Calculated properties

Ba$_{2}$Mg$_{2}$SnN$_{4}$ (space group Ibam), temperature: 300, bands: hse06, carriers: electrons, doping: 19 / AMSET (r²SCAN's bands fitted to HSE06's, with spin-orbit coupling) / Seebeck coefficient calculated with AMSET at 300 K and an electron concentration of 10¹⁹ cm⁻³ -172 μV K⁻¹ / n-type PF_max at 300 K calculated with AMSET 12.7 μW/(cm K²) / maximum n-type thermoelectric figure of merit at 300 K for an assumed κ$_{L}$ 0.22